Compound; Space group; System; Theory; Result
SnIn₂SrO₆; R3, rhombohedral; strontium-site barium, 1 out of 4; PBEsol; "computed largest gap near EF 1.244 eV; computed E_LUMO − E_HOMO 1.244 eV"
TaLaGe(100) surface; P4/nmm, tetragonal; film thickness 6.1 Å; r2SCAN; E_vac − EF 3.35 eV
1T-HfS₂; -; hafnium-site iron, 1 out of 9; HSE06; "computed E_LUMO − E_HOMO 0.452 eV; total magnetization of the cell 2 μB; largest local spin magnetic moment μ_spin 2.811 μB"
Nb; -; (001) film, about 14 Å thick; PBEsol; density of states N(E) averaged over approximately EF ± 0.2 eV 1.090 states/eV per atom